Crystal  Case  Functional  d_TS(Ge–Cl) of the bond formed in the reaction [Å]  d_TS(Si–H) of the bond formed in the reaction [Å]  d_TS(Ge–H) of the bond cleaved in the reaction [Å]  d_TS(Si–Cl) of the bond cleaved in the reaction [Å]  Lower bound on ν_imag of the transition state [cm-1]  ZPE correction to the transition-state energy, relative to the separated reactants [eV]
Ge(100) (2×1) reconstructed surface with every dimer atom capped by one H  reaction Ge-H* + SiHCl3 → Ge-Cl* + SiH2Cl2, in-plane cell area 1.28 nm²  r²SCAN+rVV10  2.70  1.53  1.89  2.46  136  0.00